| Crystal | Space group | Theory | Remark | Mean electron mass [m_e] |
|---|---|---|---|---|
| NaKS | F-43m | PBEsol | - | 0.32 |
| Mg5Sn3Se8 | R-3m | EV93 | - | 0.22 |
| Hf3PtS7Te | R3m | r2SCAN | - | 0.50 |
| Na5LiTePo2 | Imm2 | PBEsol | - | 0.16 |
| Ba2YAlO5 | Imma | LDA | - | 0.54 |
| Ag2AlGaS3Te | P1 | HSE06 | - | 0.19 |
| Au2CdI4 | P-42m | r2SCAN | - | 0.19 |
| MgAl2Se4 | P-42m | PBEsol | - | 0.21 |
| Au2AsPO8 | C2 | rMGGAC | - | 3.28 |
| PbNb2O6 | C2/m | AM05 | - | 0.92 |
| YRhH6 | R-3m | PBEsol | - | 0.51 |
| SrCaPb2TeSe2S | Pm | PBEsol | - | 0.21 |
| Cd3HgZn3Te7 | R3m | PBEsol | doubtful: the gap is so narrow that the bands may be inverted | 0.04 |
| Mg2Zn2CdO5 | Cm | r2SCAN | - | 0.26 |
| LaLuTa2O8 | C2 | PBEsol | doubtful | 1.43 |
| RbKTl2Br4 | P2/m | r²SCAN+SOC | - | 0.50 |